First-principles data

Q: What does HSE06 give for Sn on Hf's site in monoclinic HfO2 (space group P21/c) (neutral)?
A: The Sn–O distance (7th nearest O atom) is 2.37 Å and the k_stretch(Sn–O) for the 7th nearest O is -1.8 eV/Å².